DFT results

r²SCAN+rVV10 shifted to the HSE06 gap predicts that orthorhombic Cl1 Er1 S1 (space group Pmmn, No. 59) (remark: 4f levels left out) has an onset of direct absorption at 1 per μm of 4.48 eV, a computed onset above band gap of 0.61 eV, an onset of direct absorption at 10 per μm of 4.55 eV, a direct absorption at 589 nm of 0.00 per μm and an efficiency of an ideal solar cell 0.5 μm thick by direct absorption of 0.0 %.
r2SCAN meta-GGA gives orthorhombic Ag3 Cs1 S5 Y2 (space group Cmcm, No. 63) an electron mass (along b) of 0.24 m_e, an electron mass (along a) of 0.33 m_e and an electron mass (along c) of 0.42 m_e.
r2SCAN meta-GGA predicts that tetragonal As2 La1 Ru2 (space group P4/nmm, No. 129) has a field gradient Vzz (La) of -0.48 ×10²¹ V/m², a field gradient's asymmetry (La) of 0.00, a quadrupole coupling size (La) of 2.37 MHz and a highest NQR line (La) of 0.508 MHz.
r2SCAN meta-GGA predicts that cubic In3 Sn1 (space group Fm-3m, No. 225) has a mean Bader basin volume (In) of 26.1 Å³ and a mean Bader basin volume (Sn) of 29.4 Å³.